First-principles data

silicon (Si) in Fd-3m, ordered alloy with S substituting for 1 of 16 Si atoms, charge-neutral Si<sub>15</sub>S cell with R3m symmetry, under [111] uniaxial tensile stress, remaining stresses zero
functional: DFT-r2SCAN
remark: the cell distorts with no load, and only one orientation of that was followed; a metastable form, as the cell has a lower one with no load
interatomic distance for the most elongated Si–Si neighbor pair under 0% tensile strain: 2.364 Å
interatomic distance for the most elongated Si–Si neighbor pair under 1% tensile strain: 2.379 Å
interatomic distance for the most elongated Si–Si neighbor pair under 2.5% tensile strain: 2.402 Å
interatomic distance for the most elongated Si–Si neighbor pair under 5% tensile strain: 2.446 Å
interatomic distance for the most elongated Si–Si neighbor pair under 7.5% tensile strain: 2.494 Å
interatomic distance for the most elongated Si–Si neighbor pair under 10% tensile strain: 2.552 Å

palladium monosilicide (PdSi) in Pnma, MnP prototype, b < a < c setting, pure shear stress on (101) along [010], other strains free to relax
functional: DFT-r2SCAN
length of the most stretched Si–Si bond at 14% shear strain: 2.993 Å
length of the most stretched Si–Si bond at 15.8% shear strain: 2.895 Å
length of the most stretched Si–Si bond at 17.5% shear strain: 2.790 Å